crystal	functional	remark	result
B2 AlNi	rev-vdW-DF2	-	nearest-neighbor Al-Al distance 2.881 Å; shortest aluminum-nickel distance 2.495 Å; nearest-neighbor Ni-Ni distance 2.881 Å
Σ13 (320)[001] symmetric tilt grain boundary in CsCl-type RuAl	r2SCAN	may depend on the cell's size	nearest-neighbor Al-Al distance (shortest) 2.63 Å; shortest aluminum-ruthenium distance 2.40 Å; nearest-neighbor Ru-Ru distance (shortest) 2.57 Å